Task: estimate the DFT (r2SCAN) result for Hg2SnTe4Tl2 in C2/m, monoclinic.
Answer: average distance from the Hg site to its 4 nearest neighbors 2.912 angstrom